Computed values

2H-MoTe2 (P63/mmc) with Br on 6.25% of the Te sites (1.6×10²¹ cm⁻³) (bulk layered crystal, periodic array of neutral dopants, at the undoped r2SCAN+rVV10 lattice, site symmetry m, no spin-orbit coupling) was studied in HSE06 on r2SCAN+rVV10 geometries (remark: not checked against measurements; another form is close in energy, and other methods may prefer it; one dopant per cell can't show mixed charge states), where its number of free carriers per dopant in the host's bands equals 0.00.